First-principles data

crystal, symmetry, system, functional, electron affinity (EA) [eV]
Ag4SbSe4, C2/m, "(110) surface, 7.4 Å film", rMS-RPBEl, 5.18